First-principles data

Q: What does GGA-PBE give for BaNaAs [P-62m, no. 189]?
A: The formation energy from the elements is -0.88 eV per atom.